Computed values

Interstitial B (B$_{i}$) in AlAs (in the lowest form on its migration path) was studied in PBEsol (remark: a rival form or path lies close; not checked against measurements), where its charge-state +1 relaxation volume, Fermi level pinned to the valence band edge equals 17.6 Å^3 and its Ω$_{rel}$ for q = +1 with E$_F$ at the conduction-band minimum equals 13.9 Å^3.

Within LAK on r²SCAN geometries, an In atom (neighbours O at 2.11, 2.15, 2.16, 2.16 and 2.26 Å; nearest metal Zn at 3.06 Å; 4.22 Å from the defect) at interstitial H (charge 0; as H on metal; nearest metals Zn at 1.8 Å, Zn at 1.8 Å, Zn at 2.4 Å, Zn at 3.0 Å and Zn at 3.1 Å) in amorphous InZnO_x (In/Zn = 1/3) (remark: a learned potential made the glass; the structure isn't a minimum in HSE06; the isotropic part lacks core polarization; this form is never the stable one in HSE06) is found to have a Fermi contact term for ¹¹⁵In of -47.6 MHz, a smallest-magnitude principal value of the ¹¹⁵In hyperfine tensor of -44.7 MHz, a principal hyperfine parameter A$_{ii}$ of ¹¹⁵In (second largest in magnitude) of -48.8 MHz and a ¹¹⁵In HFCC (largest-magnitude principal component) of -49.3 MHz.

CpH* on CoAl(110) (Al/Co termination) was studied in optB88-vdW//rev-vdW-DF2 (remark: the same calculation in rev-vdW-DF2 missed its lab check), where its ΔE$_{ads}$ (negative for stable adsorption) equals -1.82 eV and its E$_f$ (vs. CH$_4$(g), H$_2$(g)) equals 4.16 eV.

Within PBE0-D3(BJ)//ωB97X-D3(BJ), the gas-phase dissociation SiHMe(OEt) → SiMe(OEt) + H (remark: not checked against measurements) is found to have a ΔE$_{diss}$(0 K) of 2.34 eV.

the reaction AlHBr2* → AlBr2* + H* on Mo(110) was studied in harmonic transition-state theory on r²SCAN+rVV10//rev-vdW-DF2 (remark: the same calculation in rev-vdW-DF2 missed its lab check on barriers), where its log₁₀ of the forward rate constant k$_f$ (s⁻¹) at 200 °C equals 12.5, its log₁₀ of the forward rate constant k$_f$ (s⁻¹) at 300 °C equals 12.7, its log₁₀ of the forward rate constant k$_f$ (s⁻¹) at 400 °C equals 12.8, its log₁₀(k_−1/s⁻¹), reverse step, per site with θ = 1 for each reacting adsorbate, T = 300 °C equals 11.8 and its log10 of the reactive sticking probability at 300 °C equals 0.0.

Within a collision-limit estimate on PBE0-D3(BJ), the gas-phase reaction RhCp(CO)(PF3) → RhCp(CO) + PF3 (remark: not checked against measurements; a ground state's spin is unsure) is found to have a common logarithm of an upper bound on the high-pressure-limit rate constant in s⁻¹ at 200 °C of -7.2, a common logarithm of an upper bound on the high-pressure-limit rate constant in s⁻¹ at 300 °C of -2.6 and a common logarithm of an upper bound on the high-pressure-limit rate constant in s⁻¹ at 400 °C of 0.6.

gaseous W(NtBu)(NMe2)⁻ (triplet, anion of: (tert-butylimido)(dimethylamido)tungsten) was studied in ωB97X-D3(BJ) (remark: a ground state's spin is unsure), where its minimum center–ligand bond length r(W–N) equals 1.771 Å, its largest W–N separation between centre and ligand equals 2.032 Å and its angle N-W-N equals 155 deg.

Ca substituting for Ga at an extrinsic stacking fault (ESF) on (111) in GaAs [F$\bar{4}$3m, #216] (charge -1) was studied in HSE06 on r²SCAN geometries (VASP) (remark: not checked against measurements; uncertain by about 0.005 eV from the potential step across the fault), where its dopant segregation energy at the site closest to the fault plane, taken from the side of the polar fault with the lower dopant energy, negative values meaning segregation is favored equals -0.097 eV and its dopant segregation energy at the most favorable site near the fault, taken from the side of the polar fault with the lower dopant energy, negative values meaning segregation is favored equals -0.101 eV.

Within r²SCAN, Si-site Rh (RhSi) in NiSi [Pnma, #62] (remark: not checked against measurements) is found to have a relative formation energy of Rh (most stable site = 0) under extreme Ni-rich conditions, at which a native defect forms at no energy cost of 1.02 eV, a relative formation energy of Rh (most stable site = 0) under extreme Si-rich conditions, at which a native defect forms at no energy cost of 5.23 eV and a defect formation energy relative to the lowest-energy Rh site, with chemical potentials halfway between their extremes of 3.12 eV.

H$_2$O$_2$ adsorbed on the hydroxylated monoclinic ZrO$_2$ ($\bar{1}$11) surface (4.5 bridging OH/nm²) (coverage 0.75 per nm², intact) was studied in ωB97M-V//r²SCAN+rVV10 (remark: not checked against measurements; at best metastable, as a reacted form is lower in r2SCAN+rVV10; a bond of the surface opens), where its binding energy to the surface (negative if bound) equals -1.32 eV.

Au [Fm$\bar{3}$m, #225] (in tension along [111], other stresses relaxed) was studied in PBEsol, where its true stress in tension at 1% strain equals 0.93 GPa, its true stress in tension at 2.5% strain equals 2.39 GPa and its true stress in tension at 5% strain equals 4.77 GPa.

Within r²SCAN+rVV10, a freestanding HfO$_2$ membrane with ($\bar{1}$01) faces and 8 cation layers, derived from the monoclinic P21/c polymorph (with 1 × (O added as a peroxide) on each face per 35 Å² cell) (remark: not checked against measurements) is found to have an ECN of cation layer 1 from each surface, averaged over the two sides of 5.6, an ECN of cation layer 2 from each surface, averaged over the two sides of 6.8, an ECN of cation layer 3 from each surface, averaged over the two sides of 6.7 and an ECN of cation layer 4 from each surface, averaged over the two sides of 6.8.